Calculated properties

indium monoselenide (Pnnm, No. 58), (001) slab, 6.2 Å thin film
functional: HSE06@PBE
calculated minimum direct band gap: 1.444 eV
measured: bulk InSe (hexagonal layered): smallest direct gap 1.4 eV

chalcopyrite AgGaSe2 (I-42d), (110) surface, 8.4 Å film
functional: PBE0@PBE
calculated minimum direct band gap: 3.092 eV
measured: bulk AgGaSe2 (chalcopyrite, I-42d): band gap 1.74 eV (direct)

bismuth sulfide (R-3m, No. 166), two-dimensional crystal, 3-layer-thick film
functional: LDA (VWN)
calculated minimum direct band gap: 0.655 eV
measured: Bi2S3 (Pnma): smallest direct gap 1.7 eV (electrodeposited film)

indium phosphide, (110)-oriented film, ~10 Å thick, outermost P replaced by As
functional: r²SCAN+rVV10
calculated minimum direct band gap: 1.325 eV